Computed values

We ran r²SCAN+rVV10 on Sn4SbSeS2 (P2/m, #10) and found that its unscreened plasma energy of free electrons is 4.24 eV, its least unscreened plasma energy over polarisations is 3.91 eV, its lowest plasmon is 15.79 eV, its plasmonic quality −ε1/ε2 at 633 nm is 0.01, its sunlight absorbed by an opaque piece is 40 % and its daylight through a 10 nm film is 12 %.
When AgSrIO6 (P312, #149) is calculated with r2SCAN, the energy above hull is 54 meV/atom, the cohesive energy is 3.52 eV/atom, the density is 5.23 g/cm³ and the formation energy with spin-orbit coupling is -0.955 eV/atom.
We ran r2SCAN on Ag3PO4 (silver(I) phosphate) (Pmn2_1, #31) and found that its energy above hull is 24 meV/atom, its cohesive energy is 4.13 eV/atom and its density is 6.18 g/cm³. In experiments on Ag3PO4 (cubic, P-43n), the density is 6.37 g/cm³ (298 K).
We ran r²SCAN+U on MnSrGe2O6 (C2/c, #15) and found that its hole mass (along c) is 5.6 m_e.
When scandium vanadium chloride (ScVCl6) (C2/c, #15) is calculated with r²SCAN+U+rVV10, the hole mass (along b) is 6.2 m_e and the hole mass (at 6° from a) is 33 m_e.
When barium beryllium chloride (BaBeCl4) (Pnna, #52) is calculated with r²SCAN+rVV10, the distance to the next valence band is 0.00 eV.
When LaNi2Al2 (Fddd) is calculated with r2SCAN, the reflectance (450 nm) is 48 %, the reflectance (550 nm) is 48 %, the reflectance (633 nm) is 52 % and the reflectance (650 nm) is 54 %.
When the Zr-Rh-Pd-Al compound ZrRhPdAl (I-4m2, #119) is calculated with r2SCAN, the nearest neighbours (Rh–Al) is 2.78 Å, the nearest neighbours (Zr–Pd) is 2.78 Å and the nearest neighbours (Zr–Rh) is 2.78 Å.